When CsLiMnTe2 (I-4m2) (+1.6% biaxial strain in the (001) plane) is calculated with SevenNet-0 (machine-learned potential) (remark: not the ground state), the lowest optical phonon at the zone centre (negative if imaginary) is 32.28 cm⁻¹.
When Gd3GaO (P-4m2) is calculated with HSE06, the density of states within about 0.4 eV of the Fermi level is 0.434 states/eV per atom and the largest spin moment on one atom is 7.110 μB.